Computed values

rev-vdW-DF2 gives Sn3Hg3Se2Te4 [Cm] an average volume per atom of 28.5 A^3/atom.
r²SCAN predicts that GaGeBi2 [Fm-3m] has an enthalpy of formation of 0.36 eV per atom.
GGA-PBEsol gives ZrNi2In5 intermetallic [I4/mmm] (+1.5% equibiaxial strain in (001)) an electronic density of states near the Fermi level (within about 0.2 eV) of 0.376 states/eV per atom, an E_strained − E_unstrained of 3.893 meV/atom and a ⟨σ_∥⟩ (tension positive) of 2.213 GPa.
r²SCAN gives KInC2O6 [R-3] an average volume per atom of 13.2 A^3/atom.
MACE-MPA-0 (machine-learned potential) predicts that the manganese gallium vanadium selenide Mn3GaVSe8 [R3m] (-1% equibiaxial strain in (0001)) has an average volume per atom of 21.1 A^3/atom.
PBEsol+U predicts that K2BaMnV2O8 [P-3m1] (-1% equibiaxial strain in (11-20)) has a calculated band-gap energy of 2.81 eV.
r²SCAN predicts that Fe2Au6Ag intermetallic [C2/m] has a net spin moment of 0.79 μB/atom.
r²SCAN predicts that the zirconium selenide Zr3Se [Cmcm] (uniaxial [010] strain of +1.5%) has an average volume per atom of 21.0 A^3/atom.
LAK predicts that the magnesium tin oxide Mg6SnO8 [Fm-3m] (+1.5% equibiaxial strain in (001), other strain components zero) has a calculated band-gap energy of 4.72 eV.
r²SCAN gives ZrNbTi2V2Ru2 [P-4m2] a volumetric mass density of 7.587 g/cm³, a nearest-neighbor distance averaged over all atoms of 2.729 Å, a cell parameter a of 4.479 Å, a unit-cell edge length c of 6.369 Å and a mean distance d_avg of the 8 nearest atoms from the Nb site of 2.722 Å.
HSE06 predicts that the uranium cobalt sulfide U2CoS5 [C2/c] has a net spin moment of 0.62 μB/atom.
HSE06 gives BiGaSeO6 [P312] (remark: doubtful: two programs disagree under PBEsol) a calculated band-gap energy of 3.13 eV.